Pb2CdSnSe4 (R-3m, No. 166) | DFT-PBEsol | bulk elastic modulus: 58 GPa
Hg3STe2 (C2, No. 5) | DFT (LDA) | calculated band-gap energy: 0.88 eV
CsRbGeCl4 (I4mm, No. 107), +2% uniaxial strain along [110] | DFT (r2SCAN) | cell volume per atom: 33.2 Å3/atom
HfSnGe2O8 (I-4, No. 82) | DFT (r2SCAN) (remark: doubtful) | hole effective mass (harmonic mean over directions): 1.320 mₑ
Hf4InAl (P-6m2, No. 187) | DFT (r2SCAN) | DOS within ~0.2 eV of EF: 0.909 states/eV per atom | orientationally averaged unscreened plasma frequency: 3.668 eV | ab-plane unscreened plasma frequency: 3.042 eV | c-axis Drude plasma frequency: 4.674 eV | directionally averaged resistivity–mean free path product: 13.36 10⁻¹⁶ Ω m² | in-plane ρλ product: 18.23 10⁻¹⁶ Ω m²
InAlN2 (P3m1, No. 156), at 6 GPa | PBEsol+D3 | cell volume per atom: 12.3 Å3/atom
Ca6ZrSe8 (Fm-3m), -0.75% biaxial strain in the (001) plane | PET-MAD-S 1.6 (machine-learned potential) | cell volume per atom: 27.0 Å3/atom
HfTa2V3C3 (P3m1, No. 156) | hybrid DFT (HSE06) | calculated band-gap energy: 0.00 eV
Hg5MgS4Te2 (P3m1, No. 156) | DFT (r2SCAN) | lowest optical phonon frequency at Γ (imaginary shown as negative): 12.77 cm-1
Mo2VSi6 (C222, No. 21) | DFT-PBEsol | room-temperature resistivity: 33.9 uOhm cm
Sr2PdAl3 (P-6m2, No. 187) | DFT-PBEsol | cell volume per atom: 25.6 Å3/atom
CuHgInS3 (P1, No. 1) | DFT-PBEsol | Γ-point frequency of the computational cell's topmost phonon branch: 319.9 cm-1
KIrO2 (P63/mmc, No. 194) | DFT-PBEsol | static dielectric constant ε0: 9.3
La4Ga2Al (R-3m, No. 166) | SevenNet-0 (machine-learned potential) | Hill shear modulus: 7.27 GPa | aggregate Young's modulus Y (VRH): 20.46 GPa | elastic modulus C11: 50.20 GPa | elastic modulus C12: 37.87 GPa | elastic modulus C13: 25.33 GPa | elastic modulus C33: 54.89 GPa
MgSi2 (R-3m, No. 166) | DFT-PBEsol | room-temperature resistivity: 26.5 uOhm cm
CuPdIn (C2/m, No. 12) | DFT (r2SCAN) | ρ_calc: 10.03 g cm⁻³ | avg. NN distance rNN: 2.723 angstrom | a-axis lattice constant: 8.694 angstrom | b: 4.039 angstrom | length of lattice vector c: 5.550 angstrom | ∠(a, c) of the conventional cell: 104.6 degrees